crystal, symmetry, case, method, remark, result
monoclinic ZrNi3As2, "C2/m, No. 12", -, r2SCAN+rVV10, -, total magnetic moment per atom 0.0 μB/atom
L21 Ni2NbGa, -, "(111) facet, spin-restricted", r2SCAN+rVV10, -, work function Φ 4.9 eV
hexagonal In2Bi, "P63/mmc, No. 194", (10-10) facet, r2SCAN+rVV10, perhaps lowered by a distortion, surface energy per unit area 0.5 J m-2
Y6SbS4, C2/m, -, DFT (r2SCAN), -, V/N 24 Å^3/atom
luzonite-type In3GaAs4, "P-43m, No. 215", Pd_{i} center, r2SCAN+rVV10, -, E_bind (single Pd interstitial) -0.83 eV; volume change on inserting one Pd atom 4.3 Å3; change in the cell's net magnetic moment due to a single palladium interstitial 0.00 Bohr magnetons
orthorhombic Ca2Pt3Si5, "Ibam, No. 72", -, DFT (r2SCAN), -, V/N 17 Å^3/atom
InGeSe, R-3m, -, r2SCAN+rVV10, -, mass density 5.41 g/cc; energy relative to competing phases 6 meV atom⁻¹; cohesive energy per atom 3.57 eV/atom
Pt2Si, P-62m, -, DFT (r2SCAN), -, shear elastic modulus 33 GPa; Young's modulus 95 GPa